[GGA-PBE] Ta2O5 (Cmmm), -2.4% uniaxial strain along [001], other dimensions held: lowest optical phonon at the zone centre (negative if imaginary) = -138.0 cm⁻¹, mean electronic relative permittivity = 5.316 [lab value: unstrained Ta2O5 (phase not stated): electronic permittivity 4.8]
[PBEsol+D4] CaO, +1% biaxial strain in the (001) plane: lowest optical phonon at the zone centre (negative if imaginary) = 255.3 cm⁻¹, mean electronic relative permittivity = 3.854 [lab value: unstrained CaO (NaCl type, Fm-3m): electronic permittivity 3.28]